Simulation summary

[HSE06 on r2SCAN geometries] cubic BN (F-43m) containing 1.3×10²¹ cm⁻³ substitutional Si on N sites (1.56% site fraction), periodic array of neutral dopants, at the undoped r2SCAN lattice, site symmetry 3m, no spin-orbit coupling (remark: not checked against measurements; another form is close in energy, and other methods may prefer it): theoretical mean energy of the second-lowest majority-spin impurity band in the gap above the valence band edge = 1.66 eV, theoretical bottom of the second-lowest in-gap impurity band in the majority-spin channel, referenced to the valence band maximum = 1.51 eV, theoretical E_top − E_VBM of the second-lowest majority-spin impurity band in the gap = 1.83 eV, electron occupancy of the next-to-lowest majority-spin impurity band in the gap = 100 %, Si projection of the second majority-spin impurity band up from the bottom of the gap = 25 %, projection of the second-lowest majority-spin in-gap impurity band onto the atoms adjacent to Si = 31 %
[HSE06 on r2SCAN geometries] MgZnO2 (Pmc21) with Mo on 12.5% of the Zn sites (2.6×10²¹ cm⁻³), ordered alloy, periodic array of neutral dopants, at the undoped r2SCAN lattice, site symmetry m, no spin-orbit coupling (remark: not checked against measurements; the host is distorted throughout the cell; another form is close in energy, and other methods may prefer it; the valence band edge is ill-defined): theoretical mean energy of the second-lowest majority-spin impurity band in the gap above the valence band edge = 2.35 eV, theoretical bottom of the second-lowest in-gap impurity band in the majority-spin channel, referenced to the valence band maximum = 2.07 eV, theoretical E_top − E_VBM of the second-lowest majority-spin impurity band in the gap = 2.47 eV, electron occupancy of the next-to-lowest majority-spin impurity band in the gap = 100 %, Mo projection of the second majority-spin impurity band up from the bottom of the gap = 19 %, projection of the second-lowest majority-spin in-gap impurity band onto the atoms adjacent to Mo = 5 %
[DFT-r2SCAN] β-Ga2O3:Se (C2/m) with [Se] = 1.6×10²¹ cm⁻³ (4.17% of the Ga sites), periodic array of neutral dopants, site beside 4 O, at the undoped r2SCAN lattice, site symmetry m, no spin-orbit coupling (remark: not checked against measurements; another form is close in energy, and other methods may prefer it): theoretical mean energy of the second-lowest majority-spin impurity band in the gap above the valence band edge = 1.79 eV, theoretical bottom of the second-lowest in-gap impurity band in the majority-spin channel, referenced to the valence band maximum = 1.75 eV, theoretical E_top − E_VBM of the second-lowest majority-spin impurity band in the gap = 1.82 eV, electron occupancy of the next-to-lowest majority-spin impurity band in the gap = 100 %, Se projection of the second majority-spin impurity band up from the bottom of the gap = 46 %, projection of the second-lowest majority-spin in-gap impurity band onto the atoms adjacent to Se = 39 %
[TASK on r2SCAN geometries] Zn2SnO4 (P4122) with Mo at 6.25% of the Sn positions and a dopant density of 7.7×10^20 cm^-3, periodic array of neutral dopants, at the undoped r2SCAN lattice, no spin-orbit coupling (remark: not checked against measurements): theoretical mean energy of the second-lowest majority-spin impurity band in the gap above the valence band edge = 2.77 eV, theoretical bottom of the second-lowest in-gap impurity band in the majority-spin channel, referenced to the valence band maximum = 2.76 eV, theoretical E_top − E_VBM of the second-lowest majority-spin impurity band in the gap = 2.78 eV, electron occupancy of the next-to-lowest majority-spin impurity band in the gap = 0.0 %, Mo projection of the second majority-spin impurity band up from the bottom of the gap = 76 %, projection of the second-lowest majority-spin in-gap impurity band onto the atoms adjacent to Mo = 16 %
[LAK on r2SCAN geometries] MgZnO2 (Pmc21) with W on 6.25% of the Mg sites (1.3×10²¹ cm⁻³), ordered alloy, periodic array of neutral dopants, at the undoped r2SCAN lattice, site symmetry m, no spin-orbit coupling (remark: not checked against measurements; another form is close in energy, and other methods may prefer it): theoretical mean energy of the second-lowest majority-spin impurity band in the gap above the valence band edge = 2.57 eV, theoretical bottom of the second-lowest in-gap impurity band in the majority-spin channel, referenced to the valence band maximum = 2.56 eV, theoretical E_top − E_VBM of the second-lowest majority-spin impurity band in the gap = 2.58 eV, electron occupancy of the next-to-lowest majority-spin impurity band in the gap = 100 %, W projection of the second majority-spin impurity band up from the bottom of the gap = 69 %, projection of the second-lowest majority-spin in-gap impurity band onto the atoms adjacent to W = 22 %
[LAK on r2SCAN geometries] 3C-SiC:Tl (F-43m, [Tl] = 1.5×10²¹ cm⁻³, 3.12% of C sites), periodic array of neutral dopants, at the undoped r2SCAN lattice, no spin-orbit coupling (remark: not checked against measurements): theoretical mean energy of the second-lowest majority-spin impurity band in the gap above the valence band edge = 1.77 eV, theoretical bottom of the second-lowest in-gap impurity band in the majority-spin channel, referenced to the valence band maximum = 1.64 eV, theoretical E_top − E_VBM of the second-lowest majority-spin impurity band in the gap = 1.99 eV, electron occupancy of the next-to-lowest majority-spin impurity band in the gap = 100 %, Tl projection of the second majority-spin impurity band up from the bottom of the gap = 31 %, projection of the second-lowest majority-spin in-gap impurity band onto the atoms adjacent to Tl = 25 %